According to PBEsol, CoFe7 in Fm-3m (remark: doubtful) has a density of states within about 0.2 eV of the Fermi energy of 1.508 states/eV per atom, a near-EF spin polarization of -4.25 % and a max. atomic spin moment ms of 1.556 μ_B.